Crystal & System & Functional & Remark & Result \\
\hline
SiH$_{3}$Cl* dissociating into SiH$_{2}$Cl* and H* on Ru/Si-terminated RuSi (CsCl type) (110) precovered with 2.1 trimethylenemethane per square nanometre & 0.97 nm² cell, tmm: trimethylenemethane & optB88-vdW//rev-vdW-DF2 & the same calculation in rev-vdW-DF2 missed its lab check on clean surfaces' barriers; it may split as it lands & transition-state energy relative to the adsorbed reactant 0.27 eV \\
reaction Sc(MeCp)3* → Sc(MeCp)2* + (MeCp)* on Al/Sc-terminated Al3Sc(111) precovered with 3.4 C2H5 per nm² & 2.03 nm² cell & optB88-vdW//rev-vdW-DF2 & the same calculation in rev-vdW-DF2 missed its lab check on clean surfaces' barriers; the surface itself rearranges; the layer rearranges into a higher form than its reference, and a lower one may exist; the barrier may be too high, as the path starts above the reactants' lowest state; only an estimate, as no saddle converged & transition-state energy relative to the adsorbed reactant 1.39 eV \\
Al(CH$_{3}$)Cl* dissociation to AlCl* and CH$_{3}$* on the Al-terminated Al$_{3}$Ta(110) surface at a precoverage of 9.3 C nm⁻² & 1.4 nm² cell & RPBE//rev-vdW-DF2 & the surface itself rearranges; the layer rearranges into a higher form than its reference, and a lower one may exist; an adsorbed state may be short-lived; the layer has a lower arrangement that the search missed; the search may have missed a lower arrangement of the layer; may include a further rebuilding of the surface; only an estimate, as no saddle converged & transition-state energy relative to the adsorbed reactant 0.24 eV \\
formation of Ir(CO)$_{3}$* and CH$_{2}$CHCH$_{2}$* from Ir(CH$_{2}$CHCH$_{2}$)(CO)$_{3}$* on iridium (211) precovered with NH at an areal density of 7.7 × 10¹⁴ cm⁻² & 1.82 nm² cell & optB88-vdW//rev-vdW-DF2 & the same calculation in rev-vdW-DF2 missed its lab check on clean surfaces' barriers; an adsorbed state may be short-lived; it may split as it lands; the barrier may be far too high, as the path may not begin at the reactant's lowest pose & transition-state energy relative to the adsorbed reactant 1.17 eV \\
the reaction HfHCpCl* → HfHCl* + (Cp)* on Hf/N-terminated HfN(100) & - & optB88-vdW//rev-vdW-DF2 & the same calculation in rev-vdW-DF2 missed its lab check; close to its periodic image, so may depend on the cell's size; a much lower path may exist; DFT didn't follow the whole path & transition-state energy relative to the adsorbed reactant 1.40 eV \\
the reaction SiCl4* → SiCl3* + Cl* on Ni/Si-terminated NiSi(111) precovered with 7.8 Ni per nm² & 1.16 nm² cell & r2SCAN+rVV10//rev-vdW-DF2 & the same calculation in rev-vdW-DF2 missed its lab check on clean surfaces' barriers; DFT didn't follow the whole path & transition-state energy relative to the adsorbed reactant 0.11 eV; energy of the activated complex relative to the reactant in the gas phase -1.01 eV \\
H elimination from adsorbed cyclo[C(CH$_{3}$)CH$_{2}$CH$_{2}$CH$_{2}$CH$_{2}$] to cyclo[C(CH$_{3}$)CH$_{2}$CH$_{2}$CH$_{2}$CH]* and H* on the D0₂₃-ZrAl$_{3}$(110) surface terminated by Al & - & RPBE//rev-vdW-DF2 & - & transition-state energy relative to the adsorbed reactant 1.13 eV \\
Al(CH$_{3}$CH(CH$_{2}$)CH$_{3}$)(CH$_{2}$CHCH$_{2}$)(ad) dissociation to Al(CH$_{2}$CHCH$_{2}$)(ad) + CH$_{3}$CH(CH$_{2}$)CH$_{3}$(ad) over Ni$_{2}$Al$_{3}$(10-11) (Al termination) & - & rev-vdW-DF2 & this method missed its lab check & transition-state energy relative to the adsorbed reactant 0.70 eV \\
the reaction (CH3)3CNH2* → CH3C(CH2)(CH3)NH2* + H* on Mo(110) precovered with 5.3 Br per nm² & 1.12 nm² cell & optB88-vdW//rev-vdW-DF2 & the same calculation in rev-vdW-DF2 missed its lab check on clean surfaces' barriers; the layer rearranges into a higher form than its reference, and a lower one may exist & transition-state energy relative to the adsorbed reactant 0.94 eV; E$_{TS}$(covered) − E$_{TS}$(clean), both relative to the gas phase 0.55 eV \\
dissociation of adsorbed CH$_{3}$OH into adsorbed CH$_{3}$O and H on O-precovered Ru(0001) (5.9 O atoms per nm²) & 1.02 nm² cell & RPBE//rev-vdW-DF2 & - & transition-state energy relative to the adsorbed reactant 1.14 eV; transition-state energy relative to the separately adsorbed products 0.76 eV; E$_{TS}$(covered) − E$_{TS}$(clean), both relative to the gas phase 0.11 eV \\
dissociation of adsorbed Co(CO) into adsorbed Co and adsorbed CO on the Si-terminated CoSi$_{2}$(111) surface & - & r2SCAN+rVV10//rev-vdW-DF2 & the same calculation in rev-vdW-DF2 missed its lab check; the barrier may be too low, as DFT didn't follow the whole path & transition-state energy relative to the adsorbed reactant 1.36 eV \\
decomposition of CH$_{2}$CHCH* to CH$_{2}$CCH* + H* over Al/Rh-terminated RhAl(110) in the presence of coadsorbed Al(CH$_{3}$) (5.9 nm⁻²) & 1.01 nm² cell & RPBE//rev-vdW-DF2 & the layer rearranges into a higher form than its reference, and a lower one may exist; an adsorbed state may be short-lived; the barrier may be far too high, as the path may not begin at the reactant's lowest pose; only an estimate, as no saddle converged & transition-state energy relative to the adsorbed reactant 1.40 eV \\